First-principles data

Formula  Symmetry  System  Method  Remark  Result
LaScO3  P-6m2  (11-20) surface, 17.8 Å film  TPSS  doubtful: it includes the strain energy of another functional's geometry  surface energy per unit area 1.67 J m-2
Sr2Bi2NiTe2O12  R-3, #148  -  HSE  -  heat of formation -1.64 eV per atom
Pd5Ag4Zn  P4/mmm, #123  (1 1 0) surface plane, film 8.0 angstroms in thickness  rev-vdW-DF2  doubtful: it includes the strain energy of another functional's geometry  surface energy per unit area 1.46 J m-2
Bi5S8  F-43m, #216  -  OFR2  doubtful: the cell's symmetry or starting geometry may have kept it from a lower structure  density of states within about 0.4 eV of the Fermi energy 0.335 states/eV per atom
CaCuBi  Pnma, #62  (0 1 0) surface plane, film 4.6 angstroms in thickness  GGA-PBEsol  -  WF 3.20 eV
W4MoS10  R3m  As substituting for S (site 5 of 10), 1 in 30  HSE06+D3(BJ)  -  energy of substitution 2.17 eV
Mg2Ga5  I4/mmm, #139  substitutional Cu on the Mg site, site fraction 1/12  HSE  doubtful: it includes the strain energy of another functional's geometry  energy of substitution 0.75 eV
Hg3Zn2Te5  C2, #5  (1 0 0) surface plane, film 15.0 angstroms in thickness  HISS  -  theoretical minimum direct band gap 1.876 eV
WRu3Si2  P4/mmm, #123  (1 0 1) surface plane, film 11.0 angstroms in thickness  r²SCAN  -  average nearest-neighbor distance 2.466 Å; film thickness t from the outermost nuclear positions 9.898 Å; shortest interatomic distance 2.386 Å
HfZr2Pd4As4  P1, #1  -  v2-sregTM  -  density of states within about 0.4 eV of the Fermi energy 0.236 states/eV per atom
Nb5In  P4/mmm, #123  neutral Nb-site vacancy (next to 14 Nb), indium-rich, 24 atoms/cell  mBEEF  doubtful: it includes the strain energy of another functional's geometry  E_f 4.00 eV
CrAu8Ag2  P-1  (100) surface, 9.8 Å film  HSE  not the ground state  theoretical energy gap 0.00 eV